r²SCAN predicts that O-site S (S_O) in m-hafnium(IV) oxide (on the O site with 3 Hf neighbours at a mean 2.08 Å, net spin 0 μB at charge 0 and 1 μB at charge -1) (remark: one charge would lose its carrier to a band; such values missed their lab check) has a Franck–Condon shift d_FC in charge state 0, from the geometry of charge state -1 of 0.49 eV, a S (q = 0, from the q = -1 geometry) of 9.8, an effective phonon frequency ħΩ for charge state 0 in the 0/-1 configuration coordinate diagram of 32 meV and an effective phonon frequency ħΩ for charge state -1 in the 0/-1 configuration coordinate diagram of 18 meV.